With r²SCAN, we obtain for the (123) facet of Li5Zn2GaN4 (I-4) (remark: may be polar) an E_surf of 1.2 J/m^2.

With r2SCAN+rVV10, we obtain for In2TeSe2 (C2) a calculated band gap Eg of 0.2 eV.